Simulation summary

Calculations on K2ScNpSe4 [#10] with r²SCAN+rVV10 yield an E_form of -1.8 eV/atom.
With r²SCAN, we obtain for Y2Mg2Cu3 [#12] an E_form of -0.1 eV/atom.
With r²SCAN+rVV10, we obtain for Nb5S8 [#12] an E_form of -1.3 eV/atom.
With r²SCAN, we obtain for Pt2Zn13 [P-1] an E_form of -0.2 eV/atom.
With r²SCAN+U, we obtain for KCu2H3P2O8F2 [#12] an E_form of -1.9 eV/atom.
With r²SCAN+rVV10, we obtain for CsTlSn2Cl6 [C2/c] an E_form of -1.4 eV/atom.
Calculations on Hf4CuAlN2 [P-6m2] with r²SCAN yield an E_form of -1.0 eV/atom.
With r²SCAN, we obtain for BaSrPd4Ge2 [#187] an E_form of -0.7 eV/atom.
Calculations on Co4InAs3 [#44] with r²SCAN yield an E_form of -0.1 eV/atom.
Calculations on KNaTiS3 [#63] with r²SCAN+rVV10 yield an E_form of -1.5 eV/atom.
Calculations on KCu4F8 [C2/m] with r²SCAN yield an E_form of -1.9 eV/atom.
With r²SCAN, we obtain for Pd6AlSn2 [#189] an E_form of -0.6 eV/atom.
Calculations on C5H5ClCuN2O3 [#15] with r²SCAN+rVV10 yield an E_form of -0.5 eV/atom.
Calculations on Na3LiMn2O6 [#12] with r²SCAN+U yield an E_form of -2.0 eV/atom.
Calculations on Ni2AlP [P21/c] with r²SCAN yield an E_form of -0.6 eV/atom.
With r²SCAN+rVV10, we obtain for PaTeI2 [#8] an E_form of -1.0 eV/atom.